rev-vdW-DF2//r2SCAN+rVV10 predicts that RuO4 adsorbed on a full inhibitor layer of acetylacetone (enol) (bound by Hacac → C5H7O2* + ½ H2; 3.4 per nm²) on clean TiN(100) surface (A = 1.78 nm² per cell) (remark: not checked against measurements; it binds more strongly between the inhibitors; its electronic state is in doubt; the adsorbed precursor is ionized, so this holds only at about one per cell) has a molecular E$_{ads}$, negative for exothermic adsorption of -1.37 eV.